Calculated properties

With rev-vdW-DF2, we obtain for HCOOH adsorbed on Rh(111) already carrying 3.0 CH2CHCH2 adsorbates per square nanometre (cell cross-section 1.01 nm^2) a minimum adsorbate–surface O–Rh distance of 2.22 angstrom, a d_max(O-C) within the adsorbate of 1.31 angstrom, a C–H bond length in the adsorbate of 1.10 angstrom and an O–H bond length in the adsorbate of 1.04 angstrom.